Simulation summary

crystal & symmetry & system & functional & result \\
\hline
fct CoPt & - & substitutional W impurity at the Pt site, 1 in 16 & r²SCAN & lattice constant a 2.674 Å; c lattice constant 3.728 Å; mean distance between the dopant and its 12 nearest neighbours 2.635 Å; per-atom volume change ΔV/V$_0$ -0.120 % \\
K$_2$LiAs & Cmcm, No. 63 & - & r²SCAN & lattice constant a 10.06 Å; b-axis lattice constant 8.091 Å; c lattice constant 5.966 Å \\
Al7As5Sb2 & Imm2 & - & r²SCAN & lattice constant a 4.117 Å; b-axis lattice constant 28.90 Å; c lattice constant 5.799 Å \\
MgNbRuAl & F-43m & - & r²SCAN & lattice constant a 6.280 Å; calculated density 6.579 g/cm³; average nearest-neighbour interatomic distance 2.719 Å; minimum distance between any two atoms 2.719 Å \\